First-principles data

Crystal	Symmetry	System	Functional	Remark	E_vac − E_F [eV]
HfPdCuSi2	I-4m2, #119	(100) surface plane, 5.6 Å thick film	HSE06	-	4.60
PtAuAg2	Pmm2, #25	(110) surface plane, 6.9 Å thick film	PBEsol	doubtful: the k-mesh, or the interpolation on it, may be too coarse	5.07
La3Cu2Zn7	C2/m, #12	(100) surface plane, 8.8 Å thick film	LDA	-	3.36
ZrRhGa	P-62m, #189	(10-10) surface plane, 12.5 Å thick film	HSE12s	-	4.02
SrNiGa3	I4mm, #107	(100) surface plane, 8.5 Å thick film	PBEsol	-	3.76
TiTaNbIr	F-43m, #216	(110) surface plane, 6.7 Å thick film	HSE06	-	4.53
V2Pd5	C2/c	(001) surface, 7.0 Å film	HSE06	doubtful	4.25
SrHfIr2Al	I-4m2, #119	(100) surface plane, 4.2 Å thick film	optB88-vdW	-	2.74
NbW2	P-3m1, #164	(0001) surface plane, 11.0 Å thick film	MS-B86bl	-	3.27
Zr3RhCo2Ga3	-	(10-10) film, about 12 Å thick (on the ordered crystal's own axes)	r2SCAN	-	4.03
In4SbTe3	I4/mmm	(100) surface, 12.3 Å film	PBEsol	-	4.43
TaCuZn2	P4mm, #99	(110) surface plane, 5.9 Å thick film	r2SCAN+D3(BJ)	-	4.39
ScZr3Ru4	R-3m	(10-10) surface, 6.6 Å film	r2SCAN	-	3.46
YIr2P2	-	(100) thin film, ca. 8 Å thick, in the ordered crystal's own setting, outermost Ir sites occupied by Rh	HSE06	-	4.24
Ag2AlTe3	Cc, #9	(010) surface plane, 19.9 Å thick film	LDA	-	5.47
VGaO2	R-3m, #166	(11-20) surface plane, 4.1 Å thick film	r2SCAN	-	3.68
PdSbF6	Fm-3m, #225	(001) surface plane, 4.2 Å thick film	HSE06	-	6.66
Y2InSn2	P4/mbm, #127	(100) surface plane, 15.4 Å thick film	r2SCAN	-	3.40
Pt2Ag5	-	(100) thin film, slab thickness ca. 9 Å, Miller indices {310} in the underlying cubic lattice, Hg substitution at the outermost Ag positions	r2SCAN	-	4.90
CaRuCoSi2	I-4m2, #119	(100) surface plane, 8.0 Å thick film	r2SCAN	-	4.25
TiW2Mn	F-43m, #216	(110) surface plane, 6.5 Å thick film	rMS-RPBEl	-	4.58
FeCoNi4	Pmm2, #25	(110) surface plane, 8.0 Å thick film	SOGGA	-	5.06
ZrV3C4	R-3m, #166	(11-20) surface plane, 6.0 Å thick film	HSE12s	-	3.82
MgYPt2Si2	P-3m1, #164	(11-20) surface plane, 6.3 Å thick film	PBEsol	-	4.31